DFT results

ScMg$_{3}$Ni$_{4}$ [P4/mmm] was studied in r2SCAN, where its shortest Mg–Ni distance equals 2.63 Å and its shortest Sc–Ni distance equals 2.66 Å. MgPt$_{4}$P$_{6}$ [C2/c] was studied in r2SCAN, where its nearest-neighbour spacing d(P–P) equals 2.16 Å, its shortest Pt–P distance equals 2.34 Å and its shortest Mg–Pt distance equals 2.75 Å. Within r2SCAN, LiMgIrCl$_{6}$ [P$\bar{3}$1c] is found to have a shortest Ir–Cl distance of 2.36 Å, a shortest Mg–Cl distance of 2.49 Å and a shortest Li–Cl distance of 2.65 Å. Li$_{2}$MnCrF$_{6}$ [P1] was studied in r²SCAN+U, where its shortest Li–F distance equals 1.87 Å, its shortest Cr–F distance equals 1.98 Å and its shortest Mn–F distance equals 2.09 Å. Within r2SCAN, La$_{2}$ZrCo$_{9}$ [R$\bar{3}$m] is found to have a nearest-neighbour spacing d(Co–Co) of 2.35 Å, a shortest Zr–Co distance of 2.81 Å and a shortest La–Co distance of 2.89 Å. Within r2SCAN, BaMnRuP$_{2}$ [I$\bar{4}$m2] is found to have a shortest Mn–P distance of 2.34 Å, a shortest Ru–P distance of 2.34 Å and a shortest Ba–P distance of 3.37 Å. Within r2SCAN, CaZn$_{2}$Al$_{2}$ [P4/nmm] is found to have a shortest Zn–Al distance of 2.50 Å and a shortest Ca–Zn distance of 3.20 Å. MgAg$_{5}$ [C2/m] was studied in r2SCAN, where its nearest-neighbour spacing d(Ag–Ag) equals 2.91 Å and its shortest Mg–Ag distance equals 2.91 Å. PtAuTe3 [P21/m] was studied in r²SCAN+rVV10, where its shortest Pt–Te distance equals 2.65 Å and its shortest Au–Te distance equals 2.66 Å. Within r2SCAN, Ba$_{4}$Sr$_{3}$Ca$_{4}$ [C2/m] is found to have a nearest-neighbour spacing d(Ca–Ca) of 4.00 Å, a shortest Sr–Ca distance of 4.04 Å, a nearest-neighbour spacing d(Ba–Ba) of 4.08 Å and a nearest-neighbour spacing d(Sr–Sr) of 4.08 Å. ScZr2Co [Pnma] was studied in r2SCAN, where its shortest Zr–Co distance equals 2.51 Å and its shortest Sc–Co distance equals 2.56 Å. Within r2SCAN, Zn$_{3}$FeCr$_{8}$S$_{16}$ [R3m] is found to have a shortest Fe–S distance of 2.31 Å, a shortest Zn–S distance of 2.32 Å and a shortest Cr–S distance of 2.40 Å. Within r2SCAN, Sc$_{2}$CSb [P6$_{3}$/mmc] is found to have a shortest Sc–C distance of 2.31 Å and a shortest Sc–Sb distance of 3.08 Å. Within r2SCAN, RhPtGa$_{2}$ [P4/mmm] is found to have a shortest Pt–Ga distance of 2.66 Å and a shortest Rh–Ga distance of 2.66 Å. Mg$_{5}$MoRh$_{6}$ [Immm] was studied in r2SCAN, where its shortest Mo–Rh distance equals 2.58 Å and its shortest Mg–Rh distance equals 2.63 Å. Ni$_{2}$AuIn [P4/mmm] was studied in r2SCAN, where its shortest Ni–Au distance equals 2.69 Å and its shortest Ni–In distance equals 2.69 Å. Cs$_{2}$KTlF$_{6}$ [C2/m] was studied in r2SCAN, where its shortest Tl–F distance equals 2.17 Å, its shortest K–F distance equals 2.54 Å and its shortest Cs–F distance equals 3.11 Å. Within r2SCAN, MgNbPd$_{6}$ [P4/mmm] is found to have a shortest Nb–Pd distance of 2.74 Å, a nearest-neighbour spacing d(Pd–Pd) of 2.74 Å and a shortest Mg–Pd distance of 2.79 Å. Within r²SCAN+rVV10, La$_{7}$MnCl$_{12}$ [R$\bar{3}$] is found to have a shortest La–Mn distance of 2.74 Å and a shortest La–Cl distance of 2.84 Å. Rb$_{4}$Ce$_{3}$ScS$_{8}$ [R$\bar{3}$m] was studied in r²SCAN+rVV10, where its shortest Sc–S distance equals 2.68 Å, its shortest Ce–S distance equals 2.84 Å and its shortest Rb–S distance equals 3.29 Å. Within r2SCAN, K$_{3}$RbCs$_{4}$F$_{8}$ [R$\bar{3}$m] is found to have a shortest K–F distance of 2.74 Å, a shortest Rb–F distance of 2.79 Å and a shortest Cs–F distance of 2.92 Å. Within r2SCAN, Hf$_{2}$CoSn$_{2}$ [C2/m] is found to have a shortest Co–Sn distance of 2.54 Å and a shortest Hf–Co distance of 2.67 Å. YScP$_{2}$ [R$\bar{3}$m] was studied in r2SCAN, where its shortest Sc–P distance equals 2.70 Å and its shortest Y–P distance equals 2.81 Å. RuPtIn$_{2}$ [P4/mmm] was studied in r2SCAN, where its shortest Pt–In distance equals 2.81 Å and its shortest Ru–In distance equals 2.81 Å.